c-elemental silicon, substitutional Pt atom (Pt_Si), charge -1, spin 1/2, about C1 symmetry, nucleus: Si with 1 Pt at 2.32 Å and 3 Si at 2.34 to 2.40 Å, 2.32 Å from the atom with the most spin | DD-PBE0 on HSE06 geometries (remark: not the lowest state that a search found; the ground state is unsure; rough, as it's sensitive to the k-mesh; the isotropic part lacks core polarization) | isotropic part of the ²⁹Si hyperfine tensor -55.5 MHz | axial component b of the ²⁹Si hyperfine tensor (A∥ = a + 2b) -11.3 MHz